Computed values

r2SCAN, harmonic gives La$_2$Pd$_4$Zn$_5$ (No. 69) a lowest zone-centre optical mode frequency calculated with r2SCAN (negative if imaginary) of 68 cm-1, a highest Γ-point phonon frequency without LO-TO splitting (r2SCAN) of 233 cm-1, a minimum r2SCAN phonon frequency at cell-doubling zone-boundary points (negative if imaginary) of 38 cm-1, a largest imaginary phonon frequency (r2SCAN, given as negative, 0 if none) of 0 cm-1, a maximum phonon frequency (r2SCAN) of 233 cm-1 and an average phonon frequency (r2SCAN) of 123 cm-1.